Task: estimate the DD-RSH-CAM result for a N-on-O substitution in F1 O5 Se1 Sr1 V1 (space group Pbca) (Wyckoff 8c, x = 0.23, y = 0.04, z = 0.06) (remark: further charges may be stable).
Answer: ε(3+/2+) − E<sub>v</sub> 1.76 eV, E<sub>c</sub> − ε(3+/2+) 4.58 eV, ε(2+/+) − E<sub>v</sub> 2.02 eV, E<sub>c</sub> − ε(2+/+) 4.32 eV, ε(+/0) − E<sub>v</sub> 2.98 eV and E<sub>c</sub> − ε(+/0) 3.36 eV

Task: estimate the hybrid DFT (HSE06) result for the Sc self-interstitial in orthorhombic LaScO<sub>3</sub> (space group Pnma).
Answer: ε(3+/2+) − E<sub>v</sub> 4.40 eV, E<sub>c</sub> − ε(3+/2+) 1.45 eV, ε(2+/+) − E<sub>v</sub> 4.85 eV, E<sub>c</sub> − ε(2+/+) 1.00 eV, ε(+/0) − E<sub>v</sub> 5.13 eV and E<sub>c</sub> − ε(+/0) 0.72 eV